| compound | space group | case | functional | average σ_iso(¹⁷O) [ppm] | site-to-site variation in ¹⁷O isotropic magnetic shielding [ppm] |
|---|---|---|---|---|---|
| LaBiHf2O7 | Cc | element: O | r2SCAN-L | -93 | 209 |